First-principles data

Crystal & Symmetry & Theory & Result \\
\hline
ZrTe & P4/nmm & r²SCAN+rVV10 & per-atom electron population of the occupied Zr(4d) states 3.2; zirconium 4d band centre (filled states only, Fermi level at zero) -2.62 eV; per-atom electron population of the occupied Te(5s) states 1.7; tellurium 5s band centre (filled states only, Fermi level at zero) -12.45 eV; per-atom electron population of the occupied Te(5p) states 4.3; tellurium 5p band centre (filled states only, Fermi level at zero) -4.18 eV \\
Tl2IrBr2Cl4 & C2/m & r²SCAN+rVV10 & per-atom electron population of the occupied Tl(6s) states 2.0; thallium 6s band centre (filled states only, Fermi level at zero) -3.57 eV; per-atom electron population of the occupied Tl(6p) states 0.8; per-atom electron population of the occupied Ir(5d) states 7.2; iridium 5d band centre (filled states only, Fermi level at zero) -3.00 eV; per-atom electron population of the occupied Br(4p) states 5.2 \\
TbIr2B2 & Fddd & r2SCAN & per-atom electron population of the occupied Tb(5d) states 1.9; terbium 5d band centre (filled states only, Fermi level at zero) -3.46 eV; per-atom electron population of the occupied Ir(5d) states 7.8; iridium 5d band centre (filled states only, Fermi level at zero) -4.22 eV; per-atom electron population of the occupied B(2p) states 2.5; boron 2p band centre (filled states only, Fermi level at zero) -4.66 eV \\
SrV$_{4}$O$_{10}$ & P$\bar{1}$ & r²SCAN+U & per-atom electron population of the occupied V(3d) states 2.9; occupied V 3d band centre relative to the VBM -4.40 eV; per-atom electron population of the occupied O(2p) states 4.8; occupied O 2p band centre relative to the VBM -4.00 eV \\
Cd$_{2}$ScTaO$_{6}$ & P2$_{1}$/c & r2SCAN & per-atom electron population of the occupied O(2p) states 5.1; occupied O 2p band centre relative to the VBM -1.95 eV \\
SrIn$_{5}$Ga$_{2}$ & Immm & r2SCAN & per-atom electron population of the occupied In(5s) states 1.2; indium 5s band centre (filled states only, Fermi level at zero) -5.11 eV; per-atom electron population of the occupied In(5p) states 1.9; indium 5p band centre (filled states only, Fermi level at zero) -3.52 eV; per-atom electron population of the occupied Ga(4s) states 1.3; gallium 4s band centre (filled states only, Fermi level at zero) -5.88 eV \\
Ba$_{2}$SbO$_{4}$ & I4/mmm & r2SCAN & per-atom electron population of the occupied Ba(5p) states 5.9; barium 5p band centre (filled states only, Fermi level at zero) -13.89 eV; per-atom electron population of the occupied Sb(5s) states 1.2; antimony 5s band centre (filled states only, Fermi level at zero) -8.27 eV; per-atom electron population of the occupied Sb(5p) states 1.2; antimony 5p band centre (filled states only, Fermi level at zero) -6.81 eV \\
RbGdZnS3 & Cmcm & r²SCAN+rVV10 & per-atom electron population of the occupied Rb(4p) states 6.0; occupied Rb 4p band centre relative to the VBM -9.93 eV; per-atom electron population of the occupied Gd(5d) states 1.9; per-atom electron population of the occupied Gd(4f) states 7.1; occupied Gd 4f band centre relative to the VBM -3.77 eV; per-atom electron population of the occupied Zn(3d) states 10 \\